DFT results

Q: What does DFT-LDA give for tetragonal Zr5Te4 [#87] (remark: doubtful: it includes the strain energy of another functional's geometry)?
A: The formation energy is -0.89 eV/atom.

Q: What does DFT (PBEsol) give for monoclinic Cu2GeS3 [#9]?
A: The formation energy is -0.37 eV/atom.
Measurements on it find a formation enthalpy of -0.3691 eV/atom (298 K, EMF).

Q: What does OFR2 give for orthorhombic Ir3Zn2Ga [#65] (remark: doubtful: it includes the strain energy of another functional's geometry)?
A: The formation energy is -0.29 eV/atom.

Q: What does vdW-DF-cx give for orthorhombic Sr6SnGeO2 [#44] (remark: doubtful: it includes the strain energy of another functional's geometry)?
A: The formation energy is -1.60 eV/atom.